DFT results

With DFT (LDA), we obtain for Zn6Fe [Fm-3m] an average volume per atom of 13 Å3/atom.
With r2SCAN+rVV10+SOC, we obtain for TlAu6La2 [P-3m1] an E_form of -0.6 eV per atom.
Calculations on TaNbCN [R-3m] with DFT (LDA) yield a density of states N(E) averaged over approximately EF ± 0.2 eV of 0.279 states/eV per atom.
With DFT-PBEsol, we obtain for Ba3Nb2TiO9 [P-3m1] (at 10 GPa) a density of states N(E) averaged over approximately EF ± 0.4 eV of 0.212 states/eV per atom.
Calculations on Ta2AlWN2 [P21/m] with SevenNet-0 (machine-learned potential) yield an incompressibility of 225 GPa.
Calculations on VCeO4 [I41/a] with DFT-PBEsol yield a net magnetization of 0.2 μB/atom.
Calculations on CaPd5AlGa [Fmm2] with DFT-r2SCAN yield an average volume per atom of 16 Å3/atom.
With HSE06@PBE, we obtain for B6P [R-3m] a theoretical energy gap of 3.2 eV. Experiment gives B6P (R-3m) a band gap of 3.3 eV (boron carbide type, 300 K, indirect, E perpendicular to c, optical absorption).